Computed values

Within LC-ωPBE-D3(BJ)/SMD//B3LYP-D4, Si-Si cleavage by F⁻(aq) in SiGe modeled as the SiH2(OH)-Si(SiH3)2GeH3 cluster (3 additional explicit water molecules, 1 M etchant, associative mechanism) (remark: this method missed its lab check; the change with temperature is unreliable) is found to have a lg(k/s⁻¹) per bond from Eyring theory at 80 °C and c(etchant) = 1 mol/L of 4.0. Within ωB97M-V/C-PCM//B3LYP-D4, Si–C bond cleavage in the SiC or SiCO cluster model Si(CH2SiH3)F2-CH2SiH3 by HF in aqueous solution (3 additional explicit water molecules, 1 M etchant, associative mechanism) (remark: this method missed its lab check; the change with temperature is unreliable) is found to have a lg(k/s⁻¹) per bond from Eyring theory at 80 °C and c(etchant) = 1 mol/L of -12.9.